* Cl₆CsInK₂ (R3, No. 146): PBEsol (remark: without LO-TO splitting) ω_max(Γ) 261 cm⁻¹